{"formula": "clean Cu(111)", "case": "ordered monolayer of the phosphonic acid C12H11O3P (R-PO(OH)2 → RPO3H* + ½ H2, R = biphenyl-4-yl), molecular coverage 3.64 nm⁻², 1 per periodic cell", "xc": "rev-vdW-DF2", "remark": "this kind of calculation missed its lab check; such tilts were far too large", "tail tilt angle θ from the surface normal [°]": 36}
{"formula": "clean Co(0001)", "case": "ordered monolayer of the phosphonic acid C11H25O3P (R-PO(OH)2 → RPO3H* + ½ H2, R = undecyl), molecular coverage 4.76 nm⁻², 1 per periodic cell", "xc": "rev-vdW-DF2", "remark": "this kind of calculation missed its lab check; such tilts were far too large", "tail tilt angle θ from the surface normal [°]": 23}
{"formula": "bare Mo(110)", "case": "ordered monolayer of the carboxylic acid C9H18O2 (R-COOH → RCOO* + ½ H2, R = octyl), 4.77 molecules per nm², 1 per cell", "xc": "rev-vdW-DF2", "remark": "this kind of calculation missed its lab check; such tilts were far too large; a carboxylate has bent over, and binds through its carbon too", "tail tilt angle θ from the surface normal [°]": 37}
{"formula": "bare Cu2O(111)", "case": "ordered monolayer of the thiol C6H5F9S (R-SH → RS* + H*, R = 1H,1H,2H,2H-perfluorohexyl, H* on a surface anion), 3.23 molecules per nm², 1 per cell", "xc": "rev-vdW-DF2", "remark": "this kind of calculation missed its lab check; such tilts were far too large; a non-stoichiometric surface may be more stable; includes a rearrangement of the surface", "tail tilt angle θ from the surface normal [°]": 43}
{"formula": "clean W(110)", "case": "ordered monolayer of the thiol C11H24S (R-SH → RS* + ½ H2, R = undecyl), molecular coverage 4.72 nm⁻², 1 per periodic cell", "xc": "rev-vdW-DF2", "remark": "this kind of calculation missed its lab check; such tilts were far too large", "tail tilt angle θ from the surface normal [°]": 35}